According to HSE06 ΔSCF on r2SCAN+rVV10 geometries, an N atom (in C6H19HfN4; bonded to 2 C and Hf; one of 2 alike) of the adsorbed product of the step N-Hf(NEtMe)3* + N2H4 → N-Hf(NEtMe)2(NHNH2)* + HNEtMe (earlier: Hf(NEtMe)4 binds at N-H and loses NEtMe as HNEtMe) on β-Si3N4(0001) with 6.0 NH2 and 6.0 NH per nm² (coverage 0.67 per nm²) (remark: not checked against measurements; the product may have lower forms) has a N 1s core-electron binding energy (CEBE) relative to that of N with 2 C and one Hf as bonded neighbors in the free TEMAH molecule of -1.59 eV.

At the PBEsol ΔSCF on r2SCAN geometries level, the H interstitial paired with N substituting for O (H_i–N_O) in β-gallium(III) oxide (charge 0, on the O site with 3 Ga at 1.84 to 1.94 Å, atom: N with 1 H at 1.03 Å and 3 Ga at 1.88 to 1.96 Å, part of the defect) (remark: such values missed their lab check) shows a N 1s core-level shift with respect to N_O in the -1 charge state of 1.55 eV.

According to r2SCAN ΔSCF on HSE06 geometries, an N atom (bonded to 1 H at 1.03 Å, 2 Si at 1.90 to 1.91 Å and 1 Ga at 2.11 Å; 4.0 Å from the defect's centre; 1.4 Å into the amorphous Si3N4 from the interface at the Ga face (0001) of GaN) at a Ga dangling bond (backed by three N) (charge +1; 1.1 Å into the GaN from the interface at the Ga face (0001) of GaN) in a stack of Si3N4 on the polar faces of GaN (remark: atoms' shifts narrowly missed their lab check; one small model of the interface; includes this model's interface dipole) has a N 1s core-level shift relative to the mean binding energy inside defect-free GaN of 2.15 eV.

According to r2SCAN ΔSCF on r2SCAN+rVV10 geometries, an N atom (bonded to H, C and Si, and to Hf of the surface; one of 2 alike) of intact adsorbed SiH2(NHtBu)2 on hydroxylated m-HfO2(-111) with terminal and bridging OH coverages of 2.3 and 2.3 nm⁻² (at a coverage of 0.76/nm²) (remark: not checked against measurements) has a core-level N 1s binding-energy shift (relative to N bonded to H, C and Si in gaseous SiH2(NHtBu)2) of -0.87 eV, an initial-state part of the N 1s shift (relative to N bonded to H, C and Si in gaseous SiH2(NHtBu)2) of 0.62 eV and a final-state (screening) part of the N 1s shift (relative to N bonded to H, C and Si in gaseous SiH2(NHtBu)2) of -1.49 eV.

At the r2SCAN ΔSCF on r2SCAN+rVV10 geometries level, an N atom (bonded to 2 C and Hf, and to Si of the surface; one of 3 alike) of intact adsorbed Hf(NEtMe)4 on bare CoSi2(111), ending in a Si-Co-Si trilayer (coverage 0.91 per nm²) (remark: not checked against measurements) shows a core-level N 1s binding-energy shift (relative to N bonded to 2 C and Hf in gaseous Hf(NEtMe)4, after adding the adsorbate-free surface's work function) of 1.38 eV, an initial-state part of the N 1s shift (relative to N bonded to 2 C and Hf in gaseous Hf(NEtMe)4, after adding the adsorbate-free surface's work function) of 3.44 eV and a final-state (screening) part of the N 1s shift (relative to N bonded to 2 C and Hf in gaseous Hf(NEtMe)4, after adding the adsorbate-free surface's work function) of -2.06 eV.

According to HSE06 ΔSCF on r2SCAN+rVV10 geometries, an N atom (in C9H24HfN3; bonded to 2 C and Hf, and to Ge of the surface; one of 2 alike) of the adsorbed product of the step Hf(NEtMe)4 → Hf(NEtMe)3* + NEtMe* on bare Ge(100), with buckled dimers (p(2×2)) (coverage 0.78 per nm²) (remark: not checked against measurements; the product may have lower forms) has a N 1s core-electron binding energy (CEBE) relative to that of N with 2 C and one Hf as bonded neighbors in the free TEMAH molecule of 0.85 eV.

At the r2SCAN ΔSCF on r2SCAN+rVV10 geometries level, an N atom (in C6H18N3Si; bonded to 2 C and Si; N-C 1.44 to 1.45 Å, N-Si 1.74 Å) of reacted SiH(NMe2)3 (split into C6H18N3Si (on Ru) and H (on Ru)) on clean RuAl(110) (at a coverage of 1.00/nm²) (remark: not checked against measurements; other products may be lower) shows a ΔBE(N 1s) vs. N bonded to 2 C and Si in SiH(NMe2)3(g) (adsorbate-free surface work function added) of -0.86 eV, an initial-state part of the N 1s shift (relative to N bonded to 2 C and Si in gaseous SiH(NMe2)3, after adding the adsorbate-free surface's work function) of 0.99 eV and a final-state (screening) part of the N 1s shift (relative to N bonded to 2 C and Si in gaseous SiH(NMe2)3, after adding the adsorbate-free surface's work function) of -1.85 eV.

At the PBEsol ΔSCF on r2SCAN+rVV10 geometries level, an N atom (in C2H6N; bonded to 2 C, and to 2 Ru of the surface) of the adsorbed product of the step SiMe3(NMe2) → SiMe3* + NMe2* on adsorbate-free Ru(0001) (at a coverage of 0.99/nm²) (remark: not checked against measurements; the product may have lower forms) shows a N 1s core-level shift vs. N bound to 2 C and Si in gas-phase DMATMS after adding the work function of the adsorbate-free surface of -0.08 eV.